| compound | system | theory | remark | result |
|---|---|---|---|---|
| amorphous Al2O3 with 7.2 OH per nm² | reaction HfCp2Cl2 → Hf(C5H5)2Cl* + Cl* (HfCp2Cl2 = dichlorobis(cyclopentadienyl)hafnium), 1.11 nm² cell | r2SCAN+rVV10 | one patch of a glass that a learned potential made; the slab has a lower form | Hf–O separation at the saddle point for the bond that forms 2.10 Å; Cl–Al separation at the saddle point for the bond that forms 3.79 Å; dTS(Hf–Cl) of the bond cleaved in the reaction 3.15 Å; lower bound on the imaginary frequency of the transition state 60 cm^-1 |
| hydroxylated (101) surface of α-cristobalite SiO2, 4.9 OH nm⁻², all single silanols | reaction O-Hf(MeCp)2(OMe)* + H2O → O-Hf(MeCp)2(OH)* + MeOH (co-reactant's ligand exchange; following O-H* + Hf(MeCp)2Me(OMe) → O-Hf(MeCp)2(OMe)* + CH4; the grafted Hf is bonded to one O of the surface), slab model with a 1.63 nm² lateral cell | r2SCAN+rVV10 | - | TS distance between the Hf and O atoms that become bonded 2.49 Å; TS bond distance H-O, shorter of the two bonds formed in the reaction 1.19 Å; TS bond distance H-O, longer of the two bonds formed in the reaction 1.52 Å; transition-state interatomic distance of the O–H bond broken in the reaction, smaller of two values 1.01 Å; transition-state interatomic distance of the O–H bond broken in the reaction, larger of two values 1.22 Å; TS bond length of the Hf–O bond that is cleaved 2.17 Å |
| amorphous TiO2 with 4.1 OH/nm² | reaction Hf(OiPr)4 → Hf(OiPr)3* + OiPr* (Hf(OiPr)4 = tetraisopropoxohafnium), 1.46 nm² of surface per supercell | r2SCAN+rVV10 | one patch of a glass that a learned potential made | Hf–O separation at the saddle point for the bond that forms 2.17 Å; O–Ti separation at the saddle point for the bond that forms 1.80 Å; dTS(Hf–O) of the bond cleaved in the reaction 2.91 Å; lower bound on the imaginary frequency of the transition state 29 cm^-1 |
| W native oxide, modeled as a-WO3 with 4.1 OH/nm² | reaction HfCpCl3 → Hf(C5H5)Cl2* + Cl* (HfCpCl3 = trichloro(cyclopentadienyl)hafnium), 1.46 nm² of surface per supercell | r2SCAN+rVV10 | one patch of a glass that a learned potential made | Hf–O separation at the saddle point for the bond that forms 1.95 Å; Cl–W separation at the saddle point for the bond that forms 2.54 Å; dTS(Hf–Cl) of the bond cleaved in the reaction 3.37 Å; lower bound on the imaginary frequency of the transition state 14 cm^-1 |